DFT results

Within PBE, SrCoOS [Pmmm] is found to have an E_form of -1.19 eV/atom.
trigonal GeBi2Sb2Te7 [#156] was studied in rVV10, where its E_form equals -0.16 eV/atom.
Within MACE-MPA-0 (machine-learned potential), NaBaCeAsO6 [F-43m] is found to have an E_form of -2.46 eV/atom.
Within r2SCAN, rhombohedral NbZrSn2O6 [#160] is found to have an E_form of -2.31 eV/atom.
Within PBEsol, trigonal GePb2C2Sn [#156] (remark: doubtful: it includes the strain energy of another functional's geometry) is found to have an E_form of 1.04 eV/atom.
orthorhombic ordered AlP0.25As0.75 [#25] was studied in PET-MAD-S 1.6 (machine-learned potential), where its E_form equals -0.64 eV/atom.
Within PBE, Au2In6Sn [P-3m1] (remark: doubtful: it includes the strain energy of another functional's geometry) is found to have an E_form of -0.13 eV/atom.
trigonal GeGa3SbS7 [#156] was studied in rVV10, where its E_form equals -0.51 eV/atom.
PtCu [Cmmm] was studied in PBE, where its E_form equals -0.10 eV/atom.
monoclinic ordered Sn0.125Si0.875C [#6] was studied in PET-MAD-S 1.6 (machine-learned potential), where its E_form equals -0.13 eV/atom.
Within PBE, monoclinic hafnia [#14] (remark: doubtful: it includes the strain energy of another functional's geometry) is found to have an E_form of -3.61 eV/atom. When HfO2 (P21/c) is measured, the formation enthalpy is -1113 kJ/mol (monoclinic, 298 K).
tetragonal Mg2Zn2Na [#139] was studied in PET-OMat-S (machine-learned potential) (remark: doubtful: it relaxed to a cell whose proportions differ from the given one's by over 8%), where its E_form equals 0.11 eV/atom.